We ran HSE06 on a threefold-coordinated Si atom (O_3≡Si•) near the interface of SiO2 on Si(111) (model 2) (in the amorphous SiO2, 1.2 Å away from interface 1) (remark: one site in one model; one charge is only metastable; a nearby site is lower; a lower state of another sort isn't counted; this method missed its lab check) and found that its vertical charge transition level above the Si VBM (charge -1 → 0) is 0.42 eV, its relaxation energy after the vertical transition from charge -1 to 0 is 1.15 eV and its mass-weighted atomic displacement on charge capture or emission, ΔQ (0/-1) is 2.8 amu^½ Å.
We ran HSE06 on a Si dangling bond (backed by three Si, a centre of the Pb family) near the interface of Si2N2O on Si(001) (0.9 Å from interface 1 on the Si side) (remark: one site in one model; this method failed its lab check) and found that its vertical charge transition level above the Si VBM (charge +1 → 0) is 0.32 eV, its relaxation energy after the vertical transition from charge +1 to 0 is 0.19 eV, its vertical charge transition level above the Si VBM (charge 0 → +1) is -0.09 eV, its relaxation energy after the vertical transition from charge 0 to +1 is 0.22 eV and its mass-weighted atomic displacement on charge capture or emission, ΔQ (+1/0) is 1.7 amu^½ Å.
We ran HSE06 on a Si dangling bond (backed by three Si) near the interface of HfO2 on Si(001) (0.6 Å into the Si from interface 1, the upper (001) face of Si against HfO2) (remark: one site in one model; a nearby site is lower; a lower state of another sort isn't counted; this method failed its lab check) and found that its vertical charge transition level above the Si VBM (charge +1 → 0) is 0.34 eV, its relaxation energy after the vertical transition from charge +1 to 0 is 0.29 eV and its mass-weighted atomic displacement on charge capture or emission, ΔQ (+1/0) is 3.0 amu^½ Å.
When a Si dangling bond back-bonded to three Si atoms near the Al2O3/Si(001) interface (distance from interface 1 0.9 Å, within Si, upper (001) face adjoining Al2O3) is calculated with HSE06 (remark: one site in one model; this method failed its lab check), the vertical charge transition level above the Si VBM (charge 0 → -1) is 1.04 eV, the relaxation energy after the vertical transition from charge 0 to -1 is 0.45 eV, the vertical charge transition level above the Si VBM (charge -1 → 0) is 0.03 eV, the relaxation energy after the vertical transition from charge -1 to 0 is 0.56 eV and the mass-weighted atomic displacement on charge capture or emission, ΔQ (0/-1) is 3.3 amu^½ Å.
When a Si dangling bond (backed by three Si, a centre of the Pb family) near the interface of Si4O5N2 on Si(001) (0.9 Å from interface 1 on the Si side) is calculated with HSE06 (remark: one site in one model; this method failed its lab check), the vertical charge transition level above the Si VBM (charge 0 → -1) is 1.32 eV, the relaxation energy after the vertical transition from charge 0 to -1 is 0.24 eV, the vertical charge transition level above the Si VBM (charge -1 → 0) is 0.64 eV, the relaxation energy after the vertical transition from charge -1 to 0 is 0.43 eV and the mass-weighted atomic displacement on charge capture or emission, ΔQ (0/-1) is 3.7 amu^½ Å.
When a near-interface dangling-bond defect on a Si atom bonded to two other Si atoms and one O, in Al-doped HfO2/SiO2 on (001) silicon (distance from interface 4 0.5 Å, within Si, underside (001) face adjoining SiO2) is calculated with HSE06 (remark: one site in one model; this method failed its lab check), the vertical charge transition level above the Si VBM (charge -1 → 0) is 0.57 eV, the relaxation energy after the vertical transition from charge -1 to 0 is 0.56 eV and the mass-weighted atomic displacement on charge capture or emission, ΔQ (0/-1) is 3.2 amu^½ Å.
When H_i in the interfacial region of Si3N4 on Si(001) (interface 2, 1.6 Å deep in Si, 2 bonded Si neighbours when charged +1, 1 when charged -1) is calculated with HSE06 (remark: one site in one model; a metastable level; this method missed its lab check; includes rebonding), the vertical charge transition level above the Si VBM (charge -1 → 0) is 0.42 eV, the relaxation energy after the vertical transition from charge -1 to 0 is 0.53 eV and the mass-weighted atomic displacement on charge capture or emission, ΔQ (0/-1) is 5.2 amu^½ Å.
We ran HSE06 on Si dangling bond with two Si and one O back bonds near the interface of Si(001) with an Al2O3/SiO2 stack (distance from interface 1 0.6 Å, within Si, upper (001) face adjoining SiO2) (remark: one site in one model; this method failed its lab check) and found that its vertical charge transition level above the Si VBM (charge +1 → 0) is 0.70 eV, its relaxation energy after the vertical transition from charge +1 to 0 is 0.50 eV and its mass-weighted atomic displacement on charge capture or emission, ΔQ (+1/0) is 3.0 amu^½ Å.
When an O vacancy near the interface of Hf0.5Zr0.5O2/SiO2 on Si(001) (0.9 Å into the amorphous Hf0.5Zr0.5O2 from interface 3, the second interface of SiO2 with Hf0.5Zr0.5O2, at a site bonded to 1 Si + 2 Zr) is calculated with HSE06 (remark: one site in one model; one charge is only metastable; the glass itself may hold the carrier; this method missed its lab check), the vertical charge transition level above the Si VBM (charge -1 → 0) is 0.30 eV, the relaxation energy after the vertical transition from charge -1 to 0 is 1.01 eV and the mass-weighted atomic displacement on charge capture or emission, ΔQ (0/-1) is 3.7 amu^½ Å.